First-principles data

monoclinic TlHfSe2Cl (space group P2_1/m) was studied in HSE06, where its atomic volume equals 29.7 A^3/atom. a (0001)-oriented hexagonal molybdenum digermanide surface (space group P6_222) (9.0 Å thick layer) was studied in HSE06 (remark: doubtful: it includes the strain energy of another functional's geometry), where its surface energy σ equals 1.66 J m-2.